First-principles data

Ba₂HgZnO₄ (P4/mmm, No. 123) (+1% biaxial strain in the (001) plane) was studied in PBE, where its calculated band gap equals 0.00 eV.
ordered Mg₀.₅Zn₀.₅O (P3m1, No. 156) (+0.5% biaxial strain in the (0001) plane) was studied in MACE-MPA-0 (machine-learned potential), where its softest optical mode frequency at q = 0 (negative if unstable) equals 129.2 cm^-1.
An ultrathin sheet of ordered NbSe₁.₅Te₀.₅ was studied in PBE (remark: doubtful), where its workfunction equals 5.41 eV.
TlGaPAs (Pmm2, No. 25) (on the lattice of TlInPAs) was studied in PBE, where its mean nearest-neighbour (NN) spacing equals 2.606 Å and its ⟨dNN⟩ (Ga site, 4-fold coordination) equals 2.574 Å.